{"formula": "cubic Hf₃Pb", "sg": "Pm3̄m, no. 221", "xc": "LDA", "volume [Å³ per atom]": 20.9}
{"formula": "rhombohedral Ga₄AlP₅", "sg": "R3m, no. 160", "xc": "PET-OMat-S (machine-learned potential)", "volume [Å³ per atom]": 20.9}
{"formula": "tetragonal Sc₂PdAu", "sg": "P4/mmm, no. 123", "xc": "PBEsol", "volume [Å³ per atom]": 18.2}
{"formula": "monoclinic Ta₂Mo₂C₃", "sg": "C2/m, no. 12", "xc": "r2SCAN+SOC", "volume [Å³ per atom]": 11.9}
{"formula": "monoclinic Sn₂PtS₆", "sg": "C2/m, no. 12", "xc": "MACE-MPA-0+D3(BJ) (machine-learned potential)", "volume [Å³ per atom]": 21.0}
{"formula": "K2Li2PbO4", "sg": "C2/m", "xc": "PBEsol", "volume [Å³ per atom]": 13.5}
{"formula": "triclinic Au₄As₄Se₃S", "sg": "P1, no. 1", "xc": "rev-vdW-DF2", "volume [Å³ per atom]": 23.2}
{"formula": "monoclinic Sc₂Te₅S", "sg": "Cm, no. 8", "xc": "r2SCAN+D3(BJ)", "volume [Å³ per atom]": 26.8}
{"formula": "monoclinic Ga₄Te₂SeS", "sg": "Pm, no. 6", "xc": "HSE06+D3", "volume [Å³ per atom]": 27.3}
{"formula": "cubic Mg₃Ga", "sg": "Pm3̄m, no. 221", "xc": "PET-OMat-S (machine-learned potential)", "volume [Å³ per atom]": 20.5}
{"formula": "hexagonal KNa₅P₂", "sg": "P6̄m2, no. 187", "xc": "PBEsol", "volume [Å³ per atom]": 25.3}
{"formula": "NaAg2Cl3", "sg": "I4/mmm", "xc": "MACE-MPA-0 (machine-learned potential)", "volume [Å³ per atom]": 22.5}